Simulation summary

According to hybrid DFT (HSE06), an O vacancy with added NH near the interface of monoclinic HfO2(001) on amorphous SiO2 (within non-crystalline SiO2, 2.0 Å from interface no. 1) (remark: one site in one model; a metastable level; this method missed its lab check) has a transition level above valence band of monoclinic HfO2 (+3/+2) of 2.03 eV and a transition level above valence band of monoclinic HfO2 (+2/+1) of 1.63 eV.